DFT results

Sc4InN5 (I4/m), element: N, hole: whole by r2SCAN, with a whole hole -> energy of the first inflection in the nitrogen K-edge XANES in the full core-hole (FCH) approximation 397.7 eV, full-core-hole first-peak position in N 1s XAS 398.8 eV, σ_abs at the first N K-edge XAS peak (FCH) 1.390 Mb, position of the most intense feature in the nitrogen K-edge spectrum calculated with a full 1s hole 398.8 eV
SrThSc2PtGeN (P4/nmm), element: N, hole: whole by r2SCAN, with a whole hole -> energy of the first inflection in the nitrogen K-edge XANES in the full core-hole (FCH) approximation 397.3 eV, full-core-hole first-peak position in N 1s XAS 397.9 eV, σ_abs at the first N K-edge XAS peak (FCH) 1.234 Mb, position of the most intense feature in the nitrogen K-edge spectrum calculated with a full 1s hole 401.9 eV
Zr5CN4 (R-3m), element: N, hole: whole by r2SCAN, with a whole hole -> energy of the first inflection in the nitrogen K-edge XANES in the full core-hole (FCH) approximation 397.4 eV, full-core-hole first-peak position in N 1s XAS 400.1 eV, σ_abs at the first N K-edge XAS peak (FCH) 1.536 Mb, position of the most intense feature in the nitrogen K-edge spectrum calculated with a full 1s hole 400.1 eV